DFT results

At the r2SCAN on HSE06 geometries level, the C-vacancy pair (C_O–V_O) in hafnia in Pca2₁ (charge +3, spin 1/2, on the O site with 3 Hf at a mean 2.10 Å and the O site with 4 Hf at a mean 2.18 Å, about C1 symmetry, nucleus: O with 4 Hf at 2.12 to 2.32 Å, 2.77 Å from the atom with the most spin) (remark: the electron may be partly the host's own) shows a quadrupole coupling eQVzz/h of ¹⁷O of 1.00 MHz and a net spin on the atom (in its Voronoi cell) of 0.036 electrons.

At the HSE06//r2SCAN+rVV10 level, the removal of one surface atom as H2O(g) on structurally rearranged fluorine-bearing amorphous SiO₂ that has adsorbed 4.1 HF molecules per square nanometer (periodic surface cell, 1.45 nm² in area) (remark: not checked against measurements; a rebuilt layer, which a real surface needn't reach; an upper bound; one patch of a glass that a learned potential made) shows a removal energy (at the easiest site found, with any ligands taken from the surface) of 0.62 eV.

At the DFT-PBEsol level, carbon diffusion along the CSL heterointerface of Rh(111) and N-terminated TaN(0001) in the WC structure (16:13 heterointerface supercell, azimuthal angle 13.9°, misfit strain of 1.5% and 1.5% accommodated in TaN) (remark: the same calculation in r2SCAN missed its lab check; an idealized interface) shows an energy of the substitutional C above the most stable state of C there of 0.08 eV and an energy of the interstitial C above the most stable state of C there of 0.00 eV.

According to DD-PBE0 on HSE06 geometries, Hf on Al's site next to a vacancy of Al in alpha-Al2O3 in R-3c (charge +2, spin 2, about C1 symmetry, nucleus: Hf with 6 O at 1.93 to 2.22 Å, part of the defect, 4.4 Å from the atom with the most spin) (remark: the ground state is unsure) has a net spin on the atom (in its Voronoi cell) of -0.003 electrons.